DFT results

* gaseous Fe(CO)2, name: dicarbonyliron: ωB97M-V without VV10//ωB97X-D3(BJ) dipole moment 0.01 D
* SiF2CH3* → CH3* + SiF2* on Ru(0001): optB88-vdW//rev-vdW-DF2 (remark: not checked against measurements) reaction energy (each species adsorbed separately) -0.19 eV
* monoclinic hafnia (P2_1/c), H_i–S_O complex, charge -1, at a 3-fold site of O, C1 symmetry, local vibrational mode: the 2nd highest of 3: RPBE at r²SCAN's lattice harmonic wavenumber 1216 cm-1
* a-InGaZnO4 (cooling rate 270 K/ps), O atom (bonded to 3 In; 2.79 Å from the defect) at an O vacancy holding two H (charge +2; as one H on metal and a hydroxyl; the missing O was bonded to 2 In, 1 Ga and 1 Zn; nearest metals Ga at 1.7 Å, Zn at 2.2 Å, In at 2.3 Å, In at 2.3 Å and In at 3.7 Å): r2SCAN (remark: not checked against measurements; a learned potential made the glass; without the cell's charged background, about 0.2 eV higher per unit of positive charge; with the core hole its sign may differ) initial-state O 1s binding-energy shift (relative to its element's mean in the defect-free film) -0.10 eV, initial-state O 1s binding-energy shift (relative to the same atom without the defect) 0.30 eV
* amorphous Al2O3 with 7.2 OH per nm², reaction O-H* + Ru(EtCp)2 → O-Ru(EtCp)* + EtCpH (Ru(EtCp)2 = bis(ethylcyclopentadienyl)ruthenium) at a full inhibitor layer of (dimethylamino)trimethylsilane (bound by SiMe3(NMe2) + H* → SiC3H9* + C2H7N; 2.7 per nm²), 1.11 nm² cell, gas at 10 Pa: transition-state theory on rev-vdW-DF2//r²SCAN+rVV10 (remark: not checked against measurements; a higher saddle may lie on the way; from a constrained structure, not a true saddle; one patch of a glass that a learned potential made; the slab has a lower form; with estimated vibrations) Arrhenius activation energy of the reaction from the adsorbed state (250 °C) 3.61 eV, log10 of the rate constant of the reaction from the adsorbed state in s⁻¹ (250 °C) -22.9, log10 of the reaction probability per collision (250 °C) -35.4
* amorphous SiO2 surface with an OH density of 4.1 nm⁻², reaction O-H* + HfCp2Cl2 → O-Hf(C5H5)Cl2* + CpH (HfCp2Cl2 = dichlorobis(cyclopentadienyl)hafnium) at a full inhibitor layer of (dimethylamino)trimethylsilane (bound by SiMe3(NMe2) + H* → SiC3H9* + C2H7N; 2.8 per nm²), 1.45 nm² cell: ωB97M-V//r²SCAN+rVV10 (remark: not checked against measurements; a higher saddle may lie on the way; a spectator ligand has slipped on or left its metal; one patch of a glass that a learned potential made; the slab has a lower form) transition-state energy (relative to the separated reactants) 3.39 eV, activation barrier (from the adsorbed state) 4.15 eV, shift of the transition-state energy by the inhibitor (inhibited less uninhibited surface, each at its best site) 3.20 eV
* Si-terminated C40 TaSi2(10-11) with a flat, clean surface, cut with its top layer 0.50 Å above the next (Si/Ta) layer, primitive surface cell: r2SCAN (remark: not checked against measurements) fraction of electrons reflected into another band 0.18
* β-Si3N4(0001) with surface densities of 6.0 nm⁻² for NH2 and 6.0 nm⁻² for NH, band of the twist of NH2 bonded to two Si (mixed with the Mo-N stretch of N bonded to Mo and Si; the higher in wavenumber of 2 such; one mode per cell) at the reacting site after the step N-H* + MoF6 → N-MoF5* + HF, 1.5 nm² cell: rev-vdW-DF2 (remark: not checked against measurements; the product may have lower forms) infrared intensity (per cell, field normal to the surface) 16 km/mol
* gaseous TiF4(CO)⁻, doublet, anion of: carbonyltetrafluorotitanium: ωB97X-D3(BJ) zero-point energy 0.367 eV, highest harmonic wavenumber 2225 cm-1
* gas-phase dissociation BBr3(SMe2)⁻ (in loosely held pieces) → BBr2(SMe2)⁻ (as loosely held pieces) + Br: ωB97M-V//ωB97X-D3(BJ) (remark: not checked against measurements; a ground state's spin is unsure) dissociation energy at 0 K 4.02 eV
* a-Al2O3/a-InGaZn4O7 interface with a nearby oxygen vacancy, 0.2 Å into the amorphous Al2O3 from interface 1, total charge 0, reaction: the O vacancy + H2 → 2 H on its cations: r²SCAN+rVV10 + transition-state theory with a kT/h prefactor (remark: one path at one site in one model; not checked against measurements) log10 of the zero-point-corrected forward rate per second (at 125 °C) 5.8, log10 of the zero-point-corrected forward rate per second (at 400 °C) 8.9, log10 of the zero-point-corrected reverse rate per second (at 125 °C) -4.5, log10 of the zero-point-corrected reverse rate per second (at 400 °C) 2.9
* the reaction cod* + O* → cyclo[CH2CH2CHCHCH2CHCHCH]* + OH* on Rh(111), cod: 1,5-cyclooctadiene: rev-vdW-DF2 (remark: not checked against measurements) reaction energy (each species adsorbed separately) -0.34 eV
* the gas-phase reaction TaCl4(NHiPr) → TaCl4 + NHiPr: a collision-limit estimate on PBE0-D3(BJ) (remark: not checked against measurements) log10 of an upper bound on the high-pressure rate constant in s⁻¹ (200 °C) -16.4, log10 of an upper bound on the high-pressure rate constant in s⁻¹ (300 °C) -10.1, log10 of an upper bound on the high-pressure rate constant in s⁻¹ (400 °C) -5.6
* c-silicon, V_Si–Al_Si complex, net spin 1 μB at charge 0 and 2 μB at charge -1: r2SCAN (remark: the spin is unsure) mass-weighted displacement ΔQ between the charge states (0/-1) 0.46 amu^½ Å, largest displacement of an atom between the charge states (0/-1) 0.03 Å
* gas-phase dissociative electron attachment e⁻ + Mo(NtBu)H → MoH + NtBu⁻: PBE0-D3(BJ)//ωB97X-D3(BJ) (remark: not checked against measurements) thermochemical threshold energy at 0 K 3.68 eV
* 4H-silicon carbide, Rh_Si, on the hexagonal site of Si, net spin 0 μB at charge +1 and 1 μB at charge 0: DD-r²SCAN (remark: such values missed their lab check) vertical emission energy if radiative (electron capture at charge +1) 1.47 eV, vertical photoionization energy (electron release from charge 0) 2.13 eV, vertical emission energy if radiative (hole capture at charge 0) 1.37 eV, vertical photoionization energy (hole release from charge +1) 2.03 eV
* molybdenum disilicide (I4/mmm), free-standing 1.95 nm thick (001) film, 15 atomic layers, both faces Si-terminated and cut 1.29 Å above the next Mo layer, 300 K, current along [010]: PBEsol + non-self-consistent spin-orbit coupling on rescaled r²SCAN geometries (remark: not checked against measurements) ballistic conductance per width 5.33 G₀/nm, ballistic conductance per cross-sectional area 0.212 ×10¹⁵ S/m², ratio to the bulk's ballistic conductance per area 1.81, ratio to the bulk's conductivity (at the same constant relaxation time) 1.55
* nickel (Fm-3m), He trapped at a vacancy, ferromagnetic, He next to 12 Ni: RPBE vibrational energy ħω of He in the fixed host (lowest of three modes) 50 meV, vibrational energy ħω of He in the fixed host (middle of three modes) 50 meV, vibrational energy ħω of He in the fixed host (highest of three modes) 50 meV
* an N vacancy near the interface of Si3N4 on the polar faces of GaN, 4.0 Å into the amorphous Si3N4 from interface 2, the N face, (000-1), of GaN against Si3N4, at a site bonded to 3 Si: TASK (remark: one site in one model; not converged with the cell's size; the same calculation in HSE06 missed its lab check) effective correlation energy U (charge +2) -1.10 eV
* decomposition of adsorbed Nb(N(CH3)2) to an adsorbed Nb atom and adsorbed N(CH3)2 on the Si-terminated (10-12) surface of NbSi2: r²SCAN+rVV10//rev-vdW-DF2 (remark: the same calculation in rev-vdW-DF2 missed its lab check) activation barrier from the adsorbed reactant 1.16 eV
* hafnium mononitride (Fm-3m), nickel diffusing by the vacancy mechanism, on Hf's site, paired with a vacancy of Hf: r2SCAN (remark: not checked against measurements) solute-vacancy binding energy (positive if they attract) -0.03 eV
* the gas-phase reaction Ni(vtms)(CO)3 → Ni(CO)3 + SiMe3(vinyl), vtms: vinyltrimethylsilane: a collision-limit estimate on ωB97M-V//PBE0-D3(BJ) (remark: not checked against measurements; unsure, as CCSD(T) disagrees; at the collision or kT/h limit) log10 of an upper bound on the high-pressure rate constant in s⁻¹ (400 °C) 13.1
* bare anatase TiO2(101), surface Ti atom (bonded to 5 O, and to Cl of the adsorbate; 0.7 Å below the adsorbate-free surface's top heavy atom; one of 2 alike) beside reacted MoOCl4 (split into Cl3MoO (on O and Ti) and Cl (on Ti)), coverage 0.86 per nm²: r²SCAN on r²SCAN+rVV10 geometries (remark: other products may be lower) Bader charge of Ti (ground state) 2.28 e, Bader charge of Ti (with the core hole, counting its charge) 2.07 e, range of the initial-state Ti 2p3/2 shifts over the like atoms (highest less lowest) 0.27 eV
* rock-salt GaN co-doped with 12.5 at.% Mg and 12.5 at.% Si (cation basis), stress-free, one quasi-random Ga36Mg6Si6N48 cell: r²SCAN+rVV10 (remark: this method missed its lab check) energy relative to the wurtzite phase 718.0 meV per formula unit